DFT (PBE) run on orthorhombic B1 Co1 (Cmcm), +2.4% [100] uniaxial strain (remark: without LO-TO splitting) finished: highest zone-center phonon frequency = 703 cm-1
DFT (PBEsol) run on trigonal Au1 Cu1 Sn2 (P-3m1), -1.2% [0001] uniaxial strain (remark: without LO-TO splitting) finished: highest zone-center phonon frequency = 224 cm-1
DFT (LDA) run on 1T-NiTe2 (P-3m1), +1% biaxial strain in the (0001) plane (remark: without LO-TO splitting) finished: highest zone-center phonon frequency = 221 cm-1
SevenNet-0 (machine-learned potential) run on orthorhombic K1 O6 Sc1 Zr2 (Pmm2) (remark: without LO-TO splitting) finished: highest zone-center phonon frequency = 712 cm-1